Simulation summary

## wurtzite ZnO in P63mc, Li on Zn's site next to a vacancy of Zn, charge -2, spin 1/2, about C1 symmetry, nucleus: Zn with 4 O at 1.93 to 1.99 Å, 3.48 Å from the atom with the most spin
DD-PBE0 on HSE06 geometries results
quadrupole coupling constant of ⁶⁷Zn: -9.43 MHz
Voronoi spin population of the atom: -0.001 electrons

## InGaZnO4 in P2/m, Zn on Ga's site next to interstitial H, Ga and Zn ordered in rows, charge +1, spin 1/2, about C1 symmetry, nucleus: Zn with 4 O at 1.93 to 1.99 Å, 2.48 Å from the atom with the most spin
PBEsol on HSE06 geometries results
quadrupole coupling constant of ⁶⁷Zn: -6.36 MHz
Voronoi spin population of the atom: 0.032 electrons